DFT results

[r2SCAN meta-GGA] Mo impurity at the coincidence interface of (111)-oriented Cu and (0001)-oriented Ru, Cu-site substitution 3.2 Å from the interfacial plane, one impurity atom per 0.72 nm², supercell of 13:12 surface unit cells, 16.1° in-plane rotation, -2.7% and -2.7% strain applied to Ru (remark: not checked against measurements; an idealized interface, with no sites tried inside the Ru): energy change on moving the solute from a substitutional site in bulk Cu to the segregation site = -0.29 eV
[r2SCAN meta-GGA] In dopant at the fcc-Cu Σ19[1-10](331) STGB, A = 1.11 nm² per solute (remark: this method missed its lab check): E_seg,min (from a bulk Cu substitutional site, negative if bound) = -0.47 eV
[r2SCAN meta-GGA] Bi segregated to the coincidence interface between Cu(111) and N-terminated wurtzite AlN(000-1), solute occupying an Cu site 1.5 Å from the interface plane, one per 0.72 nm², surface cells matched 13:9, rotated by 13.9°, AlN strained -2.2% and -2.2% (remark: not checked against measurements; an idealized interface, with no sites tried inside the AlN; the cell's two interfaces act on each other across the thin layer; may depend strongly on the coverage; the solute relaxes over 1 Å off that site): energy change on moving the solute from a substitutional site in bulk Cu to the segregation site = -1.77 eV